We ran r2SCAN on C4H10N2Se4 (P21/c, No. 14) and found that its calculated band gap is 0.00 eV.